First-principles data

* clean Cu(111) surface, reaction Co(CO)3(NO) → Co(CO)3* + NO* at a full inhibitor layer of butanethiol (bound by BuSH → C4H9S* + ½ H2; 6.1 per nm²), 1.48 nm² cell, gas at 10 Pa: transition-state theory on rev-vdW-DF2//r2SCAN+rVV10 (remark: not checked against measurements; from a constrained structure, not a true saddle; the final products' energy is unknown; the inhibitors move aside, over an unknown barrier; with estimated vibrations) log10(r_net / s⁻¹) per site at 150 °C, competing reactions neglected -39.9, log10(r_net / s⁻¹) per site at 250 °C, competing reactions neglected -32.4, log10(r_net / s⁻¹) per site at 350 °C, competing reactions neglected -27.2
* clean W(110) surface, reaction Si2Cl6 → Si(SiCl3)Cl2* + Cl* at a full inhibitor layer of butanethiol (bound by BuSH → C4H9S* + ½ H2; 6.1 per nm²), 1.48 nm² cell, gas at 10 Pa: transition-state theory on r2SCAN+rVV10 (remark: not checked against measurements; from a constrained structure, not a true saddle; the final products' energy is unknown; the inhibitors move aside, over an unknown barrier; with estimated vibrations) log10(r_net / s⁻¹) per site at 250 °C, competing reactions neglected -26.7, log10(r_net / s⁻¹) per site at 400 °C, competing reactions neglected -20.9, log10(r_net / s⁻¹) per site at 550 °C, competing reactions neglected -17.2
* a-SiO2 with an OH site density of 4.1 sites/nm², reaction O-[C5H10F3Si]* + MoO2Cl2 → O-MoOCl2(O[C5H10F3Si])* at a full inhibitor layer of (dimethylamino)dimethyl(3,3,3-trifluoropropyl)silane (bound by SiMe2(C2H4CF3)(NMe2) + H* → SiC5H10F3* + C2H7N; 2.1 per nm²), less one molecule per cell,, 1.45 nm² cell, gas at 10 Pa: transition-state theory on r2SCAN+rVV10 (remark: not checked against measurements; one patch of a glass that a learned potential made; the product can fall back, so it assumes a further step that takes 1 s; the slab has a lower form; with estimated vibrations) log10(r_net / s⁻¹) per site at 250 °C, competing reactions neglected -10.4, log10(r_net / s⁻¹) per site at 400 °C, competing reactions neglected -10.3, log10(r_net / s⁻¹) per site at 550 °C, competing reactions neglected -11.1
* aminated m-HfO2(001) with 3.8 bridging NH2/nm² and 3.8 bridging OH/nm², reaction O-H* + HfCl4 → O-HfCl3* + HCl at a full inhibitor layer of aniline (bound by aniline + NH2* → C6H6N* + NH3; 3.8 per nm²), 1.06 nm² cell, gas at 10 Pa: transition-state theory on optB88-vdW//r2SCAN+rVV10 (remark: not checked against measurements; from a constrained structure, not a true saddle; the slab has a lower form; the true top may be higher; with estimated vibrations) log10(r_net / s⁻¹) per site at 150 °C, competing reactions neglected -17.6, log10(r_net / s⁻¹) per site at 250 °C, competing reactions neglected -14.4, log10(r_net / s⁻¹) per site at 350 °C, competing reactions neglected -12.2
* bare TiN(100), reaction [C6H6N]* + GaMe3 → Me* + [C6H6N]GaMe2 (GaMe3 = trimethylgallium) at a full inhibitor layer of aniline (bound by aniline → C6H6N* + ½ H2; 4.5 per nm²), less one molecule per cell,, 1.78 nm² cell, gas at 10 Pa: transition-state theory on r2SCAN+rVV10 (remark: not checked against measurements; with estimated vibrations) log10(r_net / s⁻¹) per site at 150 °C, competing reactions neglected -11.4, log10(r_net / s⁻¹) per site at 250 °C, competing reactions neglected -8.2, log10(r_net / s⁻¹) per site at 350 °C, competing reactions neglected -6.0
* clean Ru(0001) surface, reaction Ta(NtBu)(NMe2)3 → C10H26N4Ta* + H* (by C-H scission; Ta(NtBu)(NMe2)3 = (tert-butylimido)tris(dimethylamido)tantalum) at a full inhibitor layer of butanethiol (bound by BuSH → C4H9S* + ½ H2; 5.7 per nm²), less one molecule per cell,, 1.57 nm² cell, gas at 10 Pa: transition-state theory on r2SCAN+rVV10 (remark: not checked against measurements; an unconfirmed saddle; assumes that the H is carried off; with estimated vibrations) log10(r_net / s⁻¹) per site at 150 °C, competing reactions neglected -22.9, log10(r_net / s⁻¹) per site at 250 °C, competing reactions neglected -19.9, log10(r_net / s⁻¹) per site at 350 °C, competing reactions neglected -17.8